Computed values

Calculations on GaIn5As6 (P31m) with DFT-PBEsol yield a volume per atom of 27.2 Å3/atom.
With SevenNet-0 (machine-learned potential), we obtain for La2PtNiB2N2 (P-4m2) a volume per atom of 13.8 Å3/atom.
With DFT (r2SCAN), we obtain for Sn2Si5C (Cmm2) a volume per atom of 20.4 Å3/atom.
With rev-vdW-DF2, we obtain for SnAu2Sc (I4/mmm) a volume per atom of 20.1 Å3/atom.
Calculations on ZrNbGe2As2 (P4mm) with optB88-vdW yield a volume per atom of 18.7 Å3/atom.
With DFT (r2SCAN), we obtain for La2Rh (R-3m) a volume per atom of 32.2 Å3/atom.
Calculations on AlGa2AsSe3 (Cm) with MS2 yield a volume per atom of 24.7 Å3/atom.
With DFT-PBEsol, we obtain for Al5P3Sb2 (R3m) (-1.5% biaxial strain in the (10-10) plane) a volume per atom of 23.2 Å3/atom.